Simulation summary

Compound	Symmetry	System	Theory	Cleaving energy [J/m2]
ScSbSe2Te	R3m, rhombohedral	two-dimensional structure, 3 layers	optB88-vdW	0.49
skippenite (Bi2Se2Te)	-	two-dimensional structure, 2 layers	PBE+D3(BJ)	0.43
monoclinic chromic chloride	-	two-dimensional structure, 2 layers	rev-vdW-DF2	0.22
TiSnSe4	C2/m, monoclinic	two-dimensional structure, 2 layers	DFT-LDA	0.26